wurtzite aluminum nitride, Al-site vacancy next to an Y atom occupying an Al lattice site, spin-3/2 center with charge 0, near-Cs symmetry by PBEsol on HSE06 geometries -> net spin on all the Al atoms 0.07 electrons, net spin on all the N atoms 2.93 electrons, net spin on all the Y atoms 0.01 electrons
alpha-quartz germanium oxide (P3₁21, trigonal), Si atom occupying a Ge lattice site next to an Al atom occupying a Ge lattice site, defect charge 0, electron spin 1/2, point symmetry ~C1 by hybrid DFT (HSE06) (remark: HSE06, which gave the structure, may spread the hole too far) -> net spin on all the Al atoms -0.01 electrons, net spin on all the Ge atoms -0.01 electrons, net spin on all the O atoms 1.02 electrons, net spin on all the Si atoms 0.00 electrons
rutile titania, Mg atom occupying a Ti lattice site next to an Al atom occupying a Ti lattice site, defect charge 0, electron spin 1/2, point symmetry ~C1 by DD-PBE0 on HSE06 geometries (remark: a lower, rearranged state exists) -> net spin on all the Al atoms 0.00 electrons, net spin on all the Mg atoms 0.01 electrons, net spin on all the O atoms 1.01 electrons, net spin on all the Ti atoms -0.02 electrons
alpha-aluminium oxide (R3̄c, rhombohedral), Zr atom occupying an Al lattice site next to a C atom occupying an Al lattice site, defect charge -1, electron spin 1/2, point symmetry ~C1 by PBEsol on HSE06 geometries (remark: this charge is never the stable one) -> net spin on all the Al atoms 0.03 electrons, net spin on all the C atoms 0.64 electrons, net spin on all the O atoms 0.23 electrons, net spin on all the Zr atoms 0.10 electrons
4H-silicon carbide, Al atom occupying a Si lattice site next to an Al atom occupying a Si lattice site, 4H, charge 0, S = 1, kk configuration (both on quasi-cubic Si sites), approximately Cs symmetry by r2SCAN on HSE06 geometries (remark: the ground state is unsure; probably depends on the cell's size) -> net spin on all the Al atoms 0.05 electrons, net spin on all the C atoms 1.91 electrons, net spin on all the Si atoms 0.04 electrons
HfSiO4 (I41/amd), Al on Si's site next to Y on Hf's site, charge -1, spin 1/2, about Cs symmetry by r2SCAN on HSE06 geometries -> net spin on all the Al atoms -0.01 electrons, net spin on all the Hf atoms -0.01 electrons, net spin on all the O atoms 1.03 electrons, net spin on all the Si atoms 0.00 electrons, net spin on all the Y atoms -0.01 electrons